Simulation summary

## V$_{2}$PbO$_{7}$ (space group P-31c)
r2SCAN+U results
volume per atom: 17.6 Å3/atom

## beta-germanium disulfide
HSE06 results
calculated minimum direct band gap: 3.47 eV
calculated band gap with SOC: 3.47 eV
measured: GeS2 (amorphous): optical gap 3.07 eV (298 K, Tauc gap)

## CuNa$_{11}$Si$_{12}$O$_{12}$N$_{12}$ (space group P1)
r2SCAN+rVV10 results
ΔE$_{f}$: -1.89 eV atom⁻¹

## clinopyroxene FeCaGe$_{2}$O$_{6}$
r2SCAN+U results
volume per atom: 12.2 Å3/atom